Within r2SCAN, SnCa4As4 (P212121, No. 19) is found to have a net magnetic moment μ of 0.00 μB/atom.
The (100) surface of Hf3Zr3O10Se2 (Pc) was studied in r2SCAN+rVV10, where its surface energy per unit area equals 0.26 J/m2.
Hg3AgNd2 (Fmmm, No. 69) was studied in r2SCAN (remark: 4f moments left out; the magnetic order is undecided), where its net magnetic moment μ equals 0.04 μB/atom.
Al6Sr4O13 (I-43m, No. 217) was studied in HSE06, where its computed direct band gap equals 4.93 eV.
TiGa2Li2GeO8 (P212121, No. 19) was studied in r2SCAN, where its bulk modulus equals 147 GPa.
V4KS8 (R3m, No. 160) was studied in r2SCAN, where its E_form equals -1.17 eV per atom.
SnRhCl5 (P212121, No. 19) was studied in r2SCAN, where its V/N equals 31.5 Å^3/atom.
Within r2SCAN, MgCa3Li6P2N8 (Pm, No. 6) is found to have a V/N of 10.6 Å^3/atom.